HSE06 on r2SCAN geometries run on amorphous InGaZnO4 of low density (5.53 g/cm³), In atom (bonded to 5 O and 1 H; to 5 O without the defect; 2.11 Å from the defect) at an O vacancy holding two H (charge +2; as one H on metal and a hydroxyl; the missing O was bonded to 3 In and 1 Ga; nearest metals Ga at 1.9 Å, In at 2.3 Å, In at 2.4 Å, In at 2.6 Å and In at 3.5 Å) (remark: such values missed their lab check, which had only other elements; a learned potential made the glass; includes a lasting rearrangement of the glass) finished: ¹¹⁵In NMR quadrupolar coupling parameter C_Q = 260 MHz
HSE06 ΔSCF on r2SCAN+rVV10 geometries run on (101) surface of α-cristobalite SiO2 with a single-silanol density of 4.9 nm⁻², C atom (in a molecule with no bond to the surface; bonded to H, 2 C and Ru; one of 10 alike) of intact adsorbed RuCp2, at a coverage of 0.61/nm² (remark: its lab check passed, but had no case like this) finished: C 1s XPS peak position on a binding-energy scale zeroed at the adsorbate-free surface's vacuum level and calibrated with one measured line = 290.29 eV
r2SCAN+rVV10 run on O-deficient, Mg-doped monoclinic Hf0.5Zr0.5O2 (P21/c), 3.12% of cation sites holding Mg and 1.56% of O sites empty for charge neutrality, epitaxial constraint: polar phase (001), biaxial strain 0%, orientation of lowest energy for this phase, 1 SQS, Zr16Hf15MgO63 finished: mean qB(Mg) = 1.77 e, mean qB(Hf) = 2.72 e, mean qB(Zr) = 2.68 e, mean qB(O) = -1.36 e
r2SCAN+rVV10 run on H-terminated Si(001)-(2×1) under −3.0% biaxial strain, reaction Si2H6(g) + H* → SiH3* + SiH4(g) (exchange with a surface group; the molecule's Si atom gives one of its own H atoms to the leaving group, and takes the surface's) at a surface Si atom, periodic surface cell, 2.22 nm² (remark: not checked against measurements) finished: precursor-state adsorption energy before reaction (negative = bound) = -0.29 eV, ΔE_rxn from the separated reactants to the separated products = -0.28 eV, ΔE_rxn from the separated reactants to the adsorbed products, prior to desorption = -0.43 eV, E_des (product) = 0.15 eV